r2SCAN+rVV10 predicts that a surface Mg atom (bonded to 4 O, and to 2 F of the adsorbate; 0.2 Å above the adsorbate-free surface's top heavy atom) beside reacted CF2 (split into CO (with O from the slab, on Mg) and 2 × F (on Mg)) on MgO(100) (clean surface) (coverage 0.71 × 10¹⁴ cm⁻²) (remark: other products may be lower) has a min. Mg-O bond distance of 2.03 Å, a longest Mg–O bond length of 2.35 Å, a minimum Mg–F bond distance to the adsorbed species of 1.87 Å and a length of the longest magnesium–fluorine bond to the adsorbed species of 2.37 Å.